First-principles data

Pt3Ru (space group P4/mmm, #123)
functional: DFT-r2SCAN
formation energy per atom: -0.02 eV per atom

TlWO4 (space group Cmmm, #65)
functional: AM05
electronic DOS in a window of about ±0.4 eV centered on the Fermi energy: 0.280 states/eV per atom

Ga4AlN3P2 (space group C2)
functional: DFT-r2SCAN
lattice parameter a: 10.80 Å
b: 4.882 Å
cell parameter along the c axis: 7.630 Å

Pb7S5Se2 (space group I4/mmm, #139), neutral sulfur on the selenium site, 28-atom host supercell, chemical potentials taken from the elemental phases
functional: DFT-r2SCAN
energy of formation: -0.03 eV

K4ZnSb2 (space group R-3m), (11-20) surface, 5.9 Å film
functional: DFT-HSE06
E_vac − E_CBM: 1.49 eV

ThSe2Cl2 (space group C2/m, #12), atomically thin sheet, layer count 1
functional: HSE12
VBM depth below vacuum: 6.77 eV

NiHf2Si2 (100) surface (space group P4/mbm, #127), 6.1 Å slab
functional: DFT-PBEsol
VBM depth below vacuum: 4.02 eV

ordered TiIn0.5Al0.5 (space group P4/mmm, #123)
functional: DFT-r2SCAN
atomic volume: 17.5 Å³/atom